Simulation summary

1. isolated slab with 5 metal-atom layers built from bulk ferroelectric Pca21 Hf$_{0.5}$Zr$_{0.5}$O$_{2}$ in the (111) orientation, polar axis c, Hf and Zr in alternate planes, at -3% biaxial strain, with 1 × (OH⁻ added on the positive face and H⁺ added on the negative face) per 43 Å² cell: r2SCAN on r2SCAN+rVV10 geometries (remark: not checked against measurements; sensitive to the arrangement of H) vacuum-level shift on going from the negatively to the positively polarised face 0.06 eV
2. clean MgO(100) slab, C atom (bonded to 3 H and C; one of 4 alike) of intact adsorbed Zr(NEtMe)4, adsorbed at an areal density of 0.71/nm²: PBEsol ΔSCF on r2SCAN+rVV10 geometries (remark: its lab check passed, but had no case like this) C 1s BE (vs. E$_{vac}$ of the adsorbate-free surface, one-point calibration to experiment) 289.27 eV
3. gas-phase dissociation CuCl(NMe3)⁺ → Cu(NMe3)⁺ + Cl: ωB97M-V//ωB97X-D3(BJ) (remark: not checked against measurements; the double hybrid and the other functionals disagree) fragmentation energy at 0 K 1.98 eV
4. amorphous InGaZnO4 (cooled at 270 K/ps), O atom (bonded to 1 In, 1 Ga and 2 Zn at 1.95 to 2.37 Å), defect-free, quenched sample 4: DFT (r2SCAN) (remark: such values missed their lab check; a learned potential made the glass) NQCC C_Q for ¹⁷O -2.68 MHz, asymmetry parameter η of the electric field gradient tensor 0.86
5. Al-covered Ir(111) surface (atomic Al adlayer), slab cell with a surface area of 1.03 nm²: rev-vdW-DF2 work function at a coverage of 7.8 per nm² 4.50 eV, average net Bader charge on each adsorbate at 7.8 nm^-2 1.14 e, work function at a coverage of 9.7 per nm² 4.55 eV, average net Bader charge on each adsorbate at 9.7 nm^-2 1.10 e, work function at a coverage of 11.6 per nm² 4.60 eV, average net Bader charge on each adsorbate at 11.6 nm^-2 1.05 e
6. N_O in amorphous In-Ga-Zn-O (In:Ga:Zn = 1:1:2), at E$_{F}$ = E$_{CBM}$, against ½N$_{2}$ and ½O$_{2}$: HISS (remark: a learned potential made the glass; not checked against measurements, and a related check on crystals missed; a single hole may be bound too weakly) standard deviation of the defect formation energy across sites (q = 0) 0.22 eV
7. borophosphosilicate glass with three B and two P to 14 Si (modelled as Si28B6P4O75), reaction P-O + HF → P-F + H-O of one molecule with one P-O bond, at one 1.56 Å bond picked for a low transition state, with the attacked P bonded to 4 O, and the leaving O to 1 P and 1 Si at an angle of 147° to the bond: transition-state theory on r2SCAN+rVV10 (remark: not checked against measurements; the glass is a bond-switching model; other bonds change too; the highest of 3 saddles; the H passes by way of another atom; a higher saddle may lie on the way; no tunnelling or back reaction) decadic logarithm of the kinetic prefactor in s⁻¹ with the zero-point vibrational term at 900 °C 12.5
8. (110)-oriented Si with an otherwise H-saturated surface, reaction Si2H5* + H* → SiH2* + SiH4(g) (elimination from an adsorbed fragment; the group's SiH3 leaves with the other site's H, and its Si atom bonds to that site) at two bonded surface atoms (Ge-Si2H5 and Ge-H), A$_{cell}$ = 1.25 nm²: rev-vdW-DF2//r2SCAN+rVV10 (remark: not checked against measurements; a lower path may exist) E$_{a}$ 2.38 eV, E(TS) − E(adsorbed products) 1.06 eV
9. thiophene adsorbed on bare NiAl(110), coverage 1.08 per nm², intact: r2SCAN+rVV10 shortest adsorbate–surface S–Ni distance 2.20 Å, shortest adsorbate–surface C–Ni distance 2.09 Å, shortest adsorbate–surface C–Al distance 2.04 Å, largest change in d(S–C) from the free to the adsorbed molecule 0.120 Å, largest change in C–C bond distance upon adsorption 0.116 Å, largest change in d(C–H) from the free to the adsorbed molecule 0.013 Å
10. anatase (titanium dioxide), Li$_{\mathrm{Ti}}$ defect, atoms exchanged with reservoirs of the pure elements: rev-vdW-DF2 with HSE06 band edges (remark: not checked against measurements) E$_{form}$ (E$_{F}$ at midgap) 6.98 eV, favored charge state for the Fermi level at the gap center -3 e
11. first transition state in the aqueous cleavage of the Si-Si bond of SiH(SiH3)2-SiH3 (a cluster model of silicon) by water, 3 further explicit waters, in pure water, direct path with no adduct; at this point: Si-O forms, Si-Si breaks and H transfer: ωB97M-V/SMD//B3LYP-D4 Wiberg bond order between the central Si and the leaving Si 0.28, IAO partial charge of the central Si 0.57 e, IAO partial charge of the leaving silicon atom -0.17 e, Wiberg bond index of the forming Si–O bond 0.65
12. the fcc Cu(111) / 7.5 Cl atoms per nm² / fcc Cu(111) junction, listed from the bottom up, close-packed rows parallel, the two leads aligned: RPBE (remark: the same calculation in r2SCAN missed its lab check; an idealized interface; a small or negative work is unsure) work of separation W$_{sep}$ at the weakest plane -0.12 J/m^2